Within GGA-PBE, ordered Mg0.375Zn0.625O (Pm) is found to have an energy relative to the C2 order of 1.205 meV/atom.

Nb4AsP3 (Cc) (Cc order with 50% unlike pairs) was studied in GGA-PBEsol (remark: doubtful: it includes the strain energy of another functional's geometry), where its energy relative to the C2 order equals -1.207 meV/atom.

Within LAK, Ag2Ga2SeS3 (P1) (P1 order with 58% unlike pairs) (remark: doubtful: it includes the strain energy of another functional's geometry) is found to have an energy relative to the C2 order of 93.35 meV/atom.

Within WC, ordered Sn0.5Ge0.5Te (C2/m) (C2/m ordered phase) (remark: doubtful: it includes the strain energy of another functional's geometry) is found to have an energy relative to the C2 order of 1.701 meV/atom.

ScGaN2 (R-3m) was studied in PW91 (remark: doubtful: it includes the strain energy of another functional's geometry), where its energy relative to the C2 order equals -16.62 meV/atom.

Within HSEsol, Li2TaNbO6 (C2/m) (remark: doubtful: it includes the strain energy of another functional's geometry) is found to have an energy relative to the C2 order of -0.563 meV/atom.

ordered Ta0.5Nb0.5P (Imm2) was studied in SCAN (remark: doubtful: it includes the strain energy of another functional's geometry), where its energy relative to the C2 order equals -0.523 meV/atom.